First-principles data

crystal  observed  method  remark  result
ZnGa₂O₄(100) with a ZrSi₂(010) overlayer  -  r2SCAN+rVV10  this method failed a lab check: work of separation  ideal work of separation 2.55 J m-2
Tl(0001)/α-cristobalite-structured SiO₂(111)  -  r2SCAN+rVV10  this method failed a lab check: a work of adhesion's change between two substrates  ideal work of separation 0.20 J m-2; work of adhesion (lesser of the work of separation and twice the metal surface energy) 0.20 J m-2; contact angle 126 °
Pnma GeS(001) on Fd-3m MgIn2S4(100)  -  r2SCAN+rVV10  -  ideal work of separation 0.35 J m-2; interfacial dipole energy -0.46 eV
CaZn₂P₂(10-11) with an IrSb₃(110) overlayer  -  r2SCAN+rVV10  -  ideal work of separation 1.20 J m-2; interfacial dipole energy 0.39 eV
La₂Sn₂O₇(100) with a tetragonal YSi₂(001) overlayer  -  r2SCAN+rVV10  this method failed a lab check: work of separation  ideal work of separation 1.60 J m-2
NiF₂(110) with a BaAu₂O₄(112) overlayer  -  r2SCAN+rVV10  -  ideal work of separation 1.13 J m-2; interfacial dipole energy -1.11 eV
Fd-3m C(110) on P-4m2 CdZnTe2(100) [zincblende (110)]  -  r2SCAN+rVV10  -  ideal work of separation 1.15 J m-2; interfacial dipole energy 1.13 eV
cubic LaAlO₃(110) with a SrBi₂Ta₂O₉(100) overlayer  -  r2SCAN+rVV10  -  ideal work of separation 1.27 J m-2; interfacial dipole energy -1.20 eV
Pd₃Sn(110) with a NbP(001) overlayer  -  r2SCAN+rVV10  the work of separation and contact potential missed their lab checks  ideal work of separation 2.64 J m-2; contact potential difference 0.24 eV
CoAsS(010) with a NiB(110) overlayer  -  r2SCAN+rVV10  this method failed a lab check: work of separation  ideal work of separation 1.70 J m-2
ZnSiN₂(120) with a Ni₃Sn₄(100) overlayer  -  r2SCAN+rVV10  this method failed a lab check: work of separation  ideal work of separation 1.78 J m-2
Pm-3m PbTiO3(100) on Pm-3m KMgH3(100)  -  r2SCAN+rVV10  -  ideal work of separation 1.65 J m-2; interfacial dipole energy 1.96 eV
PdF₄(100) with a 4H SiC(11-20) overlayer  -  r2SCAN+rVV10  -  ideal work of separation 4.49 J m-2; interfacial dipole energy -5.04 eV
In₂O₃(100) with a trigonal GeO₂(10-11) overlayer  -  r2SCAN+rVV10  -  ideal work of separation 1.49 J m-2; interfacial dipole energy -0.31 eV
P6/mmm SrAg5(11-21) on Pbcn Mo2C(010)  -  r2SCAN+rVV10  -  ideal work of separation 2.52 J m-2; shortest interatomic distance across the interface 2.35 angstrom; contact potential difference -0.58 eV
In(101) on VC(110) (rock salt structure)  -  r2SCAN+rVV10  -  ideal work of separation 2.21 J m-2; work of adhesion (lesser of the work of separation and twice the metal surface energy) 1.03 J m-2; contact angle 0 °
AlP(110) with a FeB(001) overlayer  -  r2SCAN+rVV10  this method failed a lab check: work of separation  ideal work of separation 2.01 J m-2
CuInTe₂(001) with an AlSb(100) overlayer, fit 3  -  r2SCAN+rVV10  -  work of separation W_sep 1.60 J m-2
SiO₂(100) (I-42d) with a PrMg₂(110) overlayer  -  r2SCAN+rVV10  this method failed a lab check: work of separation  ideal work of separation 1.63 J m-2
TaSe₃(10-2) with a Pd₂Si(10-10) overlayer  -  r2SCAN+rVV10  -  ideal work of separation 0.61 J m-2; shortest interatomic distance across the interface 2.35 angstrom; contact potential difference -0.69 eV
ZnCN₂(100) with a Pb₂ZrTiO₆(100) [perovskite (110)] overlayer  -  r2SCAN+rVV10  -  ideal work of separation 0.66 J m-2; interfacial dipole energy -1.20 eV
PdAs₂(100) with a NbP(001) overlayer  -  r2SCAN+rVV10  the work of separation and contact potential missed their lab checks  ideal work of separation 1.71 J m-2; contact potential difference -0.55 eV
Cu₂O(110) with a NbO(110) overlayer  -  r2SCAN+rVV10  this method failed a lab check: work of separation  ideal work of separation 2.67 J m-2
P3121 GeO2(10-11) on Fm-3m RbH(110)  -  r2SCAN+rVV10  -  ideal work of separation 1.35 J m-2; interfacial dipole energy 3.17 eV
Cu₃NbSe₄(100) with a Ba₂Nb₅O₉(001) overlayer  -  r2SCAN+rVV10  this method failed a lab check: work of separation  ideal work of separation 0.97 J m-2
ZrMo₂O₈(20-1) with a NiSb(0001) overlayer  -  r2SCAN+rVV10  this method failed a lab check: work of separation  ideal work of separation 0.78 J m-2
Pnma NiSi(001) on Ia-3d Y3Al5O12(110)  -  r2SCAN+rVV10  this method failed a lab check: work of separation  ideal work of separation 1.89 J m-2
Au(111) on SiO2(111) (α-cristobalite structure)  Au on SiO2: work of adhesion 0.246 J/m² (1373 K, liquid metal, in high vacuum, sessile drop)  r2SCAN+rVV10  this method failed a lab check: a work of adhesion's change between two substrates  ideal work of separation 0.28 J m-2; work of adhesion (lesser of the work of separation and twice the metal surface energy) 0.28 J m-2
In(101)/α-cristobalite-structured SiO₂(111)  In on SiO2: work of adhesion 0.208 J/m² (429 K, liquid metal, in ultrahigh vacuum, sessile drop)  r2SCAN+rVV10  this method failed a lab check: a work of adhesion's change between two substrates  ideal work of separation 0.20 J m-2; work of adhesion (lesser of the work of separation and twice the metal surface energy) 0.20 J m-2
SiO₂(100) (I-42d) with a KBiS₂(10-14) overlayer  -  r2SCAN+rVV10  -  ideal work of separation 0.19 J m-2; interfacial dipole energy -0.95 eV
CoSb₃(110) with a SiC(110) (F-43m) overlayer  -  r2SCAN+rVV10  -  ideal work of separation 1.70 J m-2; interfacial dipole energy 0.56 eV
I-42d SiO2(001) on Pm-3m RbCaF3(100)  -  r2SCAN+rVV10  -  ideal work of separation 0.57 J m-2; interfacial dipole energy 1.51 eV